Simulation summary

* kotoite-type manganese orthoborate: Boltzmann equation in r2SCAN+U (remark: without scattering by spins) ratio of the best direction's lattice thermal conductivity to the worst's at 300 K by the Boltzmann equation in r2SCAN+U 1.11, lattice thermal conductivity in its worst direction at 300 K by the Boltzmann equation in r2SCAN+U 3.98 W/(m K), mean lattice thermal conductivity in r2SCAN+U at 300 K 4.21 W/(m K)
* Ag2 Cr1 Ga1 O4 (P2/m): Boltzmann equation in r2SCAN+U (remark: without scattering by spins) ratio of the best direction's lattice thermal conductivity to the worst's at 300 K by the Boltzmann equation in r2SCAN+U 1.96, lattice thermal conductivity in its worst direction at 300 K by the Boltzmann equation in r2SCAN+U 18.65 W/(m K), mean lattice thermal conductivity in r2SCAN+U at 300 K 25.78 W/(m K)
* Cr1 Ga1 Mg1 O4 (P4122): Boltzmann equation in r2SCAN+U (remark: without scattering by spins) ratio of the best direction's lattice thermal conductivity to the worst's at 300 K by the Boltzmann equation in r2SCAN+U 1.01, lattice thermal conductivity in its worst direction at 300 K by the Boltzmann equation in r2SCAN+U 48.00 W/(m K), mean lattice thermal conductivity in r2SCAN+U at 300 K 48.18 W/(m K)
* Ce1 Mn1 O6 Te1 (P-31c): Boltzmann equation in r2SCAN+U (remark: without scattering by spins) ratio of the best direction's lattice thermal conductivity to the worst's at 300 K by the Boltzmann equation in r2SCAN+U 1.01, lattice thermal conductivity in its worst direction at 300 K by the Boltzmann equation in r2SCAN+U 5.24 W/(m K), mean lattice thermal conductivity in r2SCAN+U at 300 K 5.28 W/(m K)